Q: What does DFT (r2SCAN) give for Sb5 Sc1 (P2$_1$/m)?
A: The enthalpy of formation is -0.15 eV per atom.

Q: What does r²SCAN+rVV10 give for Ag1 Al1 Se4 Zn2 (I$\bar{4}$2m)?
A: The enthalpy of formation is -0.76 eV per atom.

Q: What does DFT (r2SCAN) give for Ga1 La1 Ni3 Pd1 (P2/m)?
A: The enthalpy of formation is -0.53 eV per atom.

Q: What does DFT (r2SCAN) give for TiOF (P42/m)?
A: The enthalpy of formation is -3.37 eV per atom.

Q: What does DFT (r2SCAN) give for Ti3P-type Ta$_3$Ge?
A: The enthalpy of formation is -0.33 eV per atom.

Q: What does DFT (r2SCAN) give for Au1 Ca2 Pd3 (R$\bar{3}$m)?
A: The enthalpy of formation is -0.75 eV per atom.

Task: estimate the DFT (r2SCAN) result for C2 N1 Zr3 (Immm).
Answer: enthalpy of formation -1.37 eV per atom

Q: What does DFT (r2SCAN) give for MnFe2Co3 (P-3m1)?
A: The enthalpy of formation is -0.23 eV per atom.

Task: estimate the r²SCAN+rVV10 result for Be17 Zr2 (R$\bar{3}$m).
Answer: enthalpy of formation -0.26 eV per atom

Task: estimate the DFT (r2SCAN) result for B3 Fe1 Rh6 (Cm).
Answer: enthalpy of formation -0.29 eV per atom

Q: What does DFT (r2SCAN) give for Ga1 O6 Pr3 (Cmc2$_1$)?
A: The enthalpy of formation is -3.27 eV per atom.

Task: estimate the r²SCAN+U+rVV10 result for LaVO3 (Pnma).
Answer: enthalpy of formation -3.28 eV per atom

Q: What does DFT (r2SCAN) give for Cd2 O8 Ti3 (P6$_3$mc)?
A: The enthalpy of formation is -2.67 eV per atom.

Q: What does DFT (r2SCAN) give for Ra2Sc2O5 (Pbam)?
A: The enthalpy of formation is -3.32 eV per atom.

Q: What does r²SCAN+rVV10 give for F2 Hf1 O6 P2 (P$\bar{3}$m1)?
A: The enthalpy of formation is -3.01 eV per atom.

Q: What does DFT (r2SCAN) give for K2 Mo2 O7 (P$\bar{1}$)?
A: The enthalpy of formation is -2.25 eV per atom.

Q: What does hybrid DFT (HSE06) give for Ba3 Ca1 O9 Ta2 (P$\bar{3}$m1)?
A: The enthalpy of formation is -3.15 eV per atom.

Q: What does r²SCAN+rVV10 give for Ga3 Hf3 Sb3 Ti7 (P$\bar{6}$2m)?
A: The enthalpy of formation is -0.58 eV per atom.

Q: What does DFT (r2SCAN) give for As1 Ti1 Zr1 (I4/mmm)?
A: The enthalpy of formation is -1.10 eV per atom.

Q: What does DFT (r2SCAN) give for C2 Nb1 V1 (R$\bar{3}$m)?
A: The enthalpy of formation is -0.54 eV per atom.

Task: estimate the r²SCAN+rVV10 result for KCrS2 (R-3m).
Answer: enthalpy of formation -1.28 eV per atom

Q: What does r²SCAN+rVV10 give for Bi3 S6 Sc1 (R$\bar{3}$)?
A: The enthalpy of formation is -0.83 eV per atom.

Task: estimate the r²SCANh result for As1 Ga8 Mg16 N32 P7 (Cm).
Answer: enthalpy of formation -0.95 eV per atom

Q: What does r²SCANh give for As8 B15 P8 Tl1 (C2)?
A: The enthalpy of formation is -0.15 eV per atom.